At the r2SCAN level, the 36 Ga atoms in amorphous In-Ga-Zn oxide (In:Ga:Zn = 1:3:2) (defect-free, quenched sample 8) (remark: such values missed their lab check; a learned potential made the glass) shows an absolute gallium-71 quadrupolar coupling C_Q averaged over all gallium atoms of 16.1 MHz, an average magnitude of C_Q(⁷¹Ga) for the 29 Ga atoms bonded to 4 O of 16.9 MHz and an average magnitude of C_Q(⁷¹Ga) for the 7 Ga atoms bonded to 5 O of 12.8 MHz.
According to HSE06, oxygen interstitial defect in a-Ga-Zn-O, Ga/Zn = 5/1 (at a site where it rests at charge 0 as a peroxide ion, with O bonded to Ga at 1.89 Å, and O bonded to Ga at 1.93 Å, Ga at 1.96 Å, Fermi level at the conduction band minimum, against ½O2) (remark: a learned potential made the glass; not checked against measurements, and a related check on crystals missed; a single hole may be bound too weakly; one site in one model; a lower form of another sort isn't counted) has a defect formation energy E^f[X^q] for q = -1 of 0.10 eV.
According to PBEsol, a 3-atom Al cluster on β-Si3N4(10-10) with 4.5 NH2 and 4.5 NH per nm² (most stable structure located, not reacted with the substrate) (remark: the same calculation in r2SCAN+rVV10 missed its lab check; may include a change of the surface itself; the flat form isn't level) has an energy released per atom when isolated adatoms aggregate into the cluster (positive if exothermic) of 0.98 eV.
At the RPBE//rev-vdW-DF2 level, the surface reaction Al(C2H5)2* → Al(C2H5)* + C2H5* on η2 CuAl(001) (Al/Cu termination, b < c < a setting) shows a forward activation barrier from the adsorbed reactant of 0.31 eV.
At the RPBE//r²SCAN+rVV10 level, the reaction O-SiH2(SiH3)* + NH3 → O-SiH2(NH2)* + SiH4 (co-reactant's ligand exchange; following O-H* + Si3H8 → O-SiH2(SiH3)* + SiH4; the grafted Si is bonded to one O of the surface) on α-cristobalite SiO2(101) with 4.9 single silanols per nm² (1.63 nm² cell) (remark: not checked against measurements) shows an adsorption energy prior to reaction (negative values indicate binding) of -0.41 eV, an energy of the separated products relative to the separated reactants of -0.63 eV, a ΔE_rxn (separated reactants → separated products, best site found) of -0.88 eV, an energy change on going from infinitely separated reactants to surface-bound products, before any desorb of -0.44 eV and an E_des of the gas-phase product of -0.19 eV.
According to r²SCAN molecular dynamics, one impact of a neutral 25 eV Ar atom on O-covered W(110) (14.2 O nm⁻², added to the bare surface) (normal incidence, aimed 0.1 Å from the highest W atom, on a line passing 1.59 Å from O 1.2 Å above the top and 1.61 Å from O 1.2 Å above the top, slab at 0 K, depth measured below the host's highest atom, negative above it) (remark: one trajectory, not a mean) has an instantaneous penetration depth of the projectile at 1.2 fs of -4.26 Å, an instantaneous penetration depth of the projectile at 7.1 fs of -3.61 Å, an instantaneous penetration depth of the projectile at 13 fs of -2.97 Å, an instantaneous penetration depth of the projectile at 19.1 fs of -2.35 Å, an instantaneous penetration depth of the projectile at 27.2 fs of -1.72 Å and an instantaneous penetration depth of the projectile at 30.4 fs of -1.61 Å.
At the PBEsol on HSE06 geometries level, Al on the Ga site neighboring Be on the Ga site in GaN (charge 0, spin 1/2, about Cs symmetry, nucleus: Ga with 4 N at 1.93 to 1.95 Å, 1.94 Å from the atom with the most spin, mean of 2 alike) shows a nuclear quadrupole coupling constant (NQCC) of gallium-69 of 12.5 MHz and a ∫(ρ↑ − ρ↓) dV over the atom's Voronoi cell of -0.002 electrons.
At the HSE06 level, Ga on the Al site neighboring an O vacancy defect in theta-Al2O3 (charge -1, spin 1/2, on the Al site with 4 O at a mean 1.77 Å and the O site with 3 Al at a mean 1.79 Å, about C1 symmetry, nucleus: O with 3 Al at 1.88 to 1.94 Å and 1 Ga at 1.99 Å, 4.54 Å from the atom with the most spin) shows a p-projected spin magnetization within the atom's PAW sphere of 0.030 electrons.